Simulation summary

When Ti2MoAu [P4/mmm] is calculated with r2SCAN meta-GGA, the Mo quadrupolar coupling constant CQ (absolute value) is 5.03 MHz and the highest ν_NQR(Mo) is 1.51 MHz.